rev-vdW-DF2 run on the transition state for diffusion of S into the Nb(110) surface, 1.6 S atoms/nm², between its most stable site on the surface and that up to 2.15 Å deep finished: vibrational frequency of S in the fixed host (lower of two modes across the path) = 204 cm⁻¹, vibrational frequency of S in the fixed host (higher of two modes across the path) = 403 cm⁻¹